Computed values

According to hybrid DFT (HSE06), yavapaiite-type BaGeP₂O₈ in C2/m has a ⟨d⟩ from the Ba site to its 6 NNs of 2.808 Å.